Calculated properties

| Compound | Space group | Case | Functional | Remark | Result |
|---|---|---|---|---|---|
| tausonite (SrTiO3) | - | point defect Cl_i | DD-RSH-CAM | the guest may have taken a host atom's site | distance from the Cl atom to its nearest neighbour, Ti (charge +1) 2.31 Å; distance from the Cl atom to its nearest neighbour, Ti (charge -1) 2.37 Å |
| ordered PbZr0.5Ti0.5O3 | R3m | point defect Cl_i | r²SCAN | the guest may have taken a host atom's site; this charge state isn't settled | distance from the Cl atom to its nearest neighbour, Ti (charge +1) 2.37 Å |
| tetragonal PbTiO3 | P4mm | point defect Cl_i | DD-RSH-CAM | the guest may have taken a host atom's site | distance from the Cl atom to its nearest neighbour, Ti (charge +1) 2.43 Å; distance from the Cl atom to its nearest neighbour, Ti (charge -1) 2.45 Å |